Computed values

As2Te2S (P2_1/c, monoclinic) by the study of doping limits (r2SCAN+rVV10, against HSE06's band edges) -> p-type dopability limit above the valence band edge 0.00 eV, n-type Fermi-level pinning position below the conduction band edge 0.22 eV